{"compound": "ordered AlP₀.₅As₀.₅", "space_group": "P4̄m2", "system": "+1.2% biaxial strain in the (001) plane", "method": "DFT (PBE)", "lowest ω_opt(Γ) (< 0 if imaginary) [1/cm]": 122.7, "average ε_∞": 8.894}
{"compound": "BiSbTe3", "space_group": "Cc", "method": "PET-MAD-S 1.6 (machine-learned potential)", "lowest ω_opt(Γ) (< 0 if imaginary) [1/cm]": 29.91}
{"compound": "L12 AgCu₃", "space_group": "Pm3̄m", "method": "EAM (force field)", "lowest ω_opt(Γ) (< 0 if imaginary) [1/cm]": 128.4}
{"compound": "HfN₄Ti₂Zr", "space_group": "Pmmm", "system": "-0.8% biaxial strain in the (010) plane", "method": "DFT (PBEsol)", "lowest ω_opt(Γ) (< 0 if imaginary) [1/cm]": 137.0}